Calculated properties

## monoclinic Ag2Se4Tl2U (C2/m), (010) facet, slab thickness = 6.3 Å
PBEsol results
electronic DOS in a window of about ±0.2 eV centered on the Fermi energy: 0.323 states/eV per atom
spin polarization near the Fermi level: 20.40 %
largest local magnetic moment (spin contribution): 0.734 μ_B

## rhombohedral CaN2Sn (R-3m), neutral interstitial Li atom (Li_i), 28-atom simulation cell, with respect to the elemental phases
PBEsol results
ΔE_f: 3.13 eV